Computed values

crystal, space group, system, method, remark, mean nearest-neighbour (NN) spacing [Å]
monoclinic HfAl2F8, C2/m, in the HfGa2F8 lattice, DFT-PBEsol, doubtful, 1.952